Computed values

Crystal, Symmetry, Theory, Remark, Highest zone-center phonon frequency [cm⁻¹]
PbGa2SiS6, "P1, triclinic", r2SCAN+rVV10, without LO-TO splitting, 544